First-principles data

Cu₂CdSiTe₂S₂ (space group #42) / PBEsol / K0: 66 GPa
WTiV₂C₄ (space group #25) / SevenNet-0 (machine-learned potential) / K0: 308 GPa
SrMgO₂ (space group #152) / PBEsol+D3 / K0: 96 GPa
TiRhNi₂ (space group #139) / MACE-MPA-0 (machine-learned potential) / K0: 206 GPa
GaB₄As₅ (space group #8) / PET-MAD-S 1.6 (machine-learned potential) / K0: 115 GPa
BaCdSe₂ (space group #194) / PBEsol / K0: 52 GPa
AgCu₂AlO₄ (space group #121) / PBEsol / K0: 127 GPa
Li₂Ba₂BiAs (space group #187) / PBEsol / K0: 34 GPa
KTaF₆ (space group #148) / r2SCAN / K0: 16 GPa
K2GeH6 (space group Fm-3m) / LDA / K0: 25 GPa
La₃Zn₂Ga (space group #123) / PBEsol / K0: 53 GPa
Gd₂La₂O₃N (space group #6) / PBEsol / K0: 145 GPa
Ti₅Au (space group #65) / PET-MAD-S 1.6 (machine-learned potential) / K0: 112 GPa
ScCu₅S (space group #123) / PBEsol / K0: 113 GPa
PbSi₃Ge₄ (space group #160) / PBEsol / K0: 64 GPa
InGa₅Se₆ (space group #8) / PET-OMat-S+D3(BJ) (machine-learned potential) / K0: 28 GPa
HgZnSSe (space group P63mc) / Stillinger-Weber (force field) / K0: 71 GPa
MgLu₃N (space group #221) / HSE06 / K0: 85 GPa
RhNi₂Zn₃ (space group #123) / MACE-MPA-0 (machine-learned potential) / K0: 145 GPa
PdO₂ (space group #164) / rVV10 (remark: doubtful: it relaxed to a cell whose proportions differ from the given one's by over 8%) / K0: 79 GPa
AgCu₆In (space group #187) / PBEsol / K0: 140 GPa
TaNbN (space group #129) / MACE-MPA-0 (machine-learned potential) / K0: 305 GPa
Mg₂NiAg₃ (space group #166) / HSE06 / K0: 80 GPa
ZrTiSi (space group #69) / PBEsol / K0: 135 GPa
VW₂TiSi₈ (space group #123) / PBEsol / K0: 197 GPa
B2 ScPt (space group #221) / PBEsol / K0: 152 GPa
WRuIr₂ (space group #139) / MACE-MPA-0 (machine-learned potential) / K0: 380 GPa
SrSnF₆ (space group #148) / HSE06 / K0: 45 GPa
Ti₈LiPtCu₂ (space group #12) / PBEsol (remark: doubtful: it relaxed to a cell whose proportions differ from the given one's by over 8%) / K0: 127 GPa
Fr₂NbOF₅ (space group #107) / PBEsol / K0: 14 GPa
Ba₃As₂P (space group #189) / PBEsol / K0: 39 GPa
Ag₂Cu₂TiTe₄ (space group #121) / MACE-MPA-0 (machine-learned potential) / K0: 38 GPa